First-principles data

According to rev-vdW-DF2, Zn(C2H5)2 adsorbed on Ir(111) precovered with 4.8 C2H5 per nm² (1.03 nm² cell) (remark: it may split as it lands) has a shortest bond from adsorbate Zn to surface Ir of 2.57 Å, a longest Zn-C bond length within the adsorbate of 2.09 Å and a longest C-C bond length within the adsorbate of 1.52 Å.